Calculated properties

Within non-spin-polarized r²SCAN+rVV10//rev-vdW-DF2 in VASP, the reaction BH2N(C(CH3)(NCH3))(CH3)* → Me-amd* + BH2* on Ru(0001) (Me-amd: N,N'-dimethylacetamidinate) (remark: the same calculation in rev-vdW-DF2 missed its lab check; these minima needn't be the lowest) is found to have a forward barrier height from the neighbouring reactant-side minimum to the transition state of 0.778 eV and a reverse barrier from the local minimum just after the transition state of 0.376 eV.